Task: estimate the PBEsol result for B2NP (space group Cm) (-0.75% biaxial strain in the (001) plane).
Answer: mh* (harmonic average over directions) 0.385 mₑ, strain energy per atom 1.717 meV/atom and ⟨σ∥⟩ (tension positive) -4.065 GPa

Q: What does PBE give for VCoSi (space group F4̄3m)?
A: The mh* (harmonic average over directions) is 0.718 mₑ.

Q: What does r2SCAN give for Ca₃HfTi₂O₉ (space group P3̄m1) (lattice fixed to that of Sr₃HfTi₂O₉)?
A: The mh* (harmonic average over directions) is 1.331 mₑ.

Q: What does PBEsol give for HfSnO₄ (space group P2₁/m) (+1% (010) biaxial strain, out-of-plane dimension fixed)?
A: The mh* (harmonic average over directions) is 1.694 mₑ, the strain energy per atom is 2.138 meV/atom and the ⟨σ∥⟩ (tension positive) is 3.338 GPa.

Q: What does PBEsol give for ZnP₄ (space group P2₁/c) (lattice fixed to that of CdP₄)?
A: The mh* (harmonic average over directions) is 0.236 mₑ.

Task: estimate the LDA result for BaSrZr₂O₆ (space group I4̄2m) (remark: doubtful).
Answer: mh* (harmonic average over directions) 2.461 mₑ

Task: estimate the WC result for rock-salt MgO.
Answer: mh* (harmonic average over directions) 0.838 mₑ

Task: estimate the r²SCAN+D3(BJ) result for HfPtS₄ (space group P2/m) (biaxial ε∥ = +0.75%, (100) plane).
Answer: mh* (harmonic average over directions) 0.706 mₑ, strain energy per atom 1.060 meV/atom and ⟨σ∥⟩ (tension positive) 1.175 GPa

Q: What does AM05 give for CaF2 (space group Fm-3m)?
A: The mh* (harmonic average over directions) is 1.944 mₑ.

Q: What does rSCAN give for SrAl₂TiO₆ (space group R32) (at 5 GPa)?
A: The mh* (harmonic average over directions) is 1.306 mₑ.

Q: What does mBJ give for Hg₂Zn₆S₇Se (space group P3m1)?
A: The mh* (harmonic average over directions) is 0.760 mₑ.

Task: estimate the r2SCAN result for InGa2P3 (space group Cm) (+2.25% uniaxial strain along [100]).
Answer: mh* (harmonic average over directions) 0.278 mₑ

Task: estimate the PBEsol result for ZrSi₂O₆ (space group C2).
Answer: mh* (harmonic average over directions) 3.760 mₑ

Q: What does PBE give for GeSiO4 (space group C2221) (+2% uniaxial strain along [001])?
A: The mh* (harmonic average over directions) is 2.646 mₑ.

Task: estimate the AM05 result for cubic MgPb₂TeO₆ (biaxial ε∥ = -0.75%, (001) plane) (remark: doubtful).
Answer: mh* (harmonic average over directions) 1.480 mₑ

Task: estimate the r²SCAN+D3(BJ)-ATM result for Ag₂InGaO₄ (space group C2/m) (remark: doubtful).
Answer: mh* (harmonic average over directions) 0.798 mₑ

Task: estimate the LDA result for WMo₃Se₅Te₃ (space group P3m1).
Answer: mh* (harmonic average over directions) 1.183 mₑ

Task: estimate the LDA result for ZnSn3O4 (space group P4mm).
Answer: mh* (harmonic average over directions) 0.944 mₑ

Q: What does r2SCAN give for alpha-quartz SiO2 (space group P3121) (+1.5% biaxial strain in the (0001) plane) (remark: doubtful)?
A: The mh* (harmonic average over directions) is 3.528 mₑ.

Task: estimate the GLLB-SC result for GaAlS₃ (space group Cc) (remark: doubtful).
Answer: mh* (harmonic average over directions) 1.150 mₑ

Task: estimate the SCAN result for Pb5STe4 (space group I4/mmm) (at 1 GPa).
Answer: mh* (harmonic average over directions) 0.117 mₑ

Task: estimate the BLYP result for a sheet of BiSc5Se2Te7.
Answer: mh* (harmonic average over directions) 0.324 mₑ

Task: estimate the r2SCAN result for In2Ge2O7 (space group Fd-3m).
Answer: mh* (harmonic average over directions) 1.872 mₑ

Q: What does GLLB-SC give for Na₂PdC₂ (space group P3̄m1) (biaxial ε∥ = -1%, (0001) plane) (remark: doubtful)?
A: The mh* (harmonic average over directions) is 0.781 mₑ.